Computed values

* rutile stannic oxide, Co_Sn, charge -1, spin 2, about D2h symmetry, nucleus: Sn with 6 O at 2.03 to 2.09 Å, 3.68 Å from the atom with the most spin, mean of 4 alike: hybrid DFT (HSE06) (remark: the isotropic part lacks core polarization) tin-119 hyperfine tensor eigenvalue with the smallest absolute value -0.84 MHz, intermediate-magnitude principal value of the ¹¹⁹Sn hyperfine tensor -1.53 MHz, largest-magnitude ¹¹⁹Sn A-tensor principal component -4.32 MHz